Within r2SCAN, a two-dimensional crystal of Bi5SbSeTe8 is found to have a me* of 0.11 mₑ.
PbCdNa2O4 (I-4m2) (at 3 GPa) was studied in HSE03, where its calculated minimum vertical band gap equals 2.446 eV.